Ge-I, N_Ge-O_i complex, at the measured lattice, charge 0, C1 symmetry, local vibrational mode: the highest of 4, an asymmetric Ge-O-Ge stretch / r2SCAN meta-GGA (remark: the cell may be too small) / harmonic wavenumber: 837 cm-1 / harmonic wavenumber (64-site cell, one k-point): 848 cm-1 / harmonic wavenumber (¹⁸O in place of ¹⁶O at the defect's O): 794 cm-1
alpha-cristobalite SiO2 (101) surface carrying 4.9 × 10¹⁴ single silanols/cm², band of the torsion of OH bonded to Si (mixed with the bend of OH bonded to Si; one mode per cell) at the reacting site after the step O-HfI3* + NH3 → O-HfI2(NH2)* + HI (earlier: HfI4 binds at O-H and loses I as HI), 1.6 nm² cell / DFT (PBEsol) (remark: such values missed their lab check in r2SCAN+rVV10; another conformer than in r2SCAN+rVV10; the product may have lower forms) / harmonic wavenumber: 938 cm-1
amorphous InGaZnO4 with 6.9 OH per nm², band of the torsion of OH bonded to Ga (one mode per cell) at the reacting site before the step O-H* + HfCl4 → O-HfCl3* + HCl, 1.2 nm² cell / DFT (PBEsol) (remark: such values missed their lab check in r2SCAN+rVV10; one small patch, and a learned potential made the glass) / harmonic wavenumber: 576 cm-1
bare Ru(0001), band of the bend of SiH bonded to three Ru (mixed with the antisymmetric stretch of H bonded to Ru and Si; the 2nd highest in wavenumber of 3 such; one mode per cell) at the reacting site before the step Cl* + SiH3* → SiH3Cl (earlier: SiH3Cl dissociates at its bond to Cl), 1.0 nm² cell / DFT (PBEsol) (remark: such values missed their lab check in r2SCAN+rVV10) / harmonic wavenumber: 551 cm-1
hexagonal La2O3 (P-3m1), Zr on La's site next to interstitial H, charge 0, C1 but nearly Cs symmetry, local vibrational mode: the 3rd highest of 5 / HSE06 at r2SCAN's lattice (remark: the structure may be metastable in r2SCAN) / harmonic wavenumber (70-site cell, one k-point): 836 cm-1
clean Ir(111) surface, band of the Ir-C stretch of CH2 bonded to C and Ir (mixed with the skeletal bend at CH bonded to two C, Ir and Pt; skeletal bend at C bonded to three C and Pt; one mode per cell) at the reacting site after the step Pt(MeCp)Me3 → C9H15Pt* + H* (Pt(MeCp)Me3 dissociates at a C-H bond of the ring's methyl), 1.0 nm² cell / DFT (PBEsol) (remark: such values missed their lab check in r2SCAN+rVV10; the product may have lower forms) / harmonic wavenumber: 474 cm-1
hydroxyl-terminated monoclinic HfO2(-111) with 2.3 terminal and 2.3 bridged OH per nm², band of the wag of CH2 bonded to Al and C (mixed with the rock of CH3 bonded to C; 2 modes per cell) at the reacting site after the step O-H* + AlEt3 → O-AlEt2* + C2H6, 1.3 nm² cell / DFT (PBEsol) (remark: such values missed their lab check in r2SCAN+rVV10; the product may have lower forms) / harmonic wavenumber (intensity-weighted mean): 1165 cm-1
(10-10) surface of β-Si3N4 bearing 4.5 NH2 and 4.5 NH per square nanometer, band of the Si-N stretch of NH2 bonded to Si (mixed with the motion of the slab's own bonds; one mode per cell) at the reacting site after the step N-H* + SiMe3(NMe2) → N-SiMe3* + HNMe2, 1.3 nm² cell / r2SCAN+rVV10 (remark: such values missed their lab check in r2SCAN+rVV10; the product may have lower forms) / harmonic wavenumber: 834 cm-1
clean Si(001)-2×1, band of the Si-Si stretch of SiH bonded to two Cl and Si (mixed with the symmetric Si-Cl stretch of Cl bonded to Si; motion of the slab's own bonds; one mode per cell) at the reacting site after the step SiH2Cl2(g) → SiHCl2* + H* (at the two atoms of one dimer (bare Si and bare Si)), 2.4 nm² cell / rev-vdW-DF2 (remark: the product may have lower forms) / harmonic wavenumber: 432 cm-1
clean Mo(110) surface, gain peak (mostly the symmetric C-H stretch of CH3 bonded to N) in the infrared difference spectrum (after less before, reacting groups only, field normal to the surface, 20 cm-1 line width) of the step NMe2* → MeN=CH2* + H* (earlier: NMe2 is adsorbed alone), 1.1 nm² cell / r2SCAN+rVV10 (remark: such values missed their lab check in r2SCAN+rVV10; the product may have lower forms) / harmonic wavenumber: 2960 cm-1
monoclinic ZrO2 (P21/c, no. 14), Cl_O-H_i complex, charge -1, at a 3-fold site of O, C1 symmetry, local vibrational mode: the 2nd highest of 3 / RPBE at r2SCAN's lattice / harmonic wavenumber (72-site cell, one k-point): 1166 cm-1
zinc-blende GaAs (F-43m), O on As's site, charge +1, C3v symmetry, local vibrational mode: the 2nd highest of 2 / RPBE at r2SCAN's lattice (remark: may lie within the host's longitudinal optical band) / harmonic wavenumber (64-site cell, one k-point): 286 cm-1